a learned potential (on structures that it relaxed and DFT didn't) predicts that spinel MgSc2Se4 in Fd-3m (ion: Mg, by: vacancy, directions: 1) has a diffusion barrier of magnesium vacancies along the easiest route, computed with a machine-learning force field (MLFF) of 0.42 eV.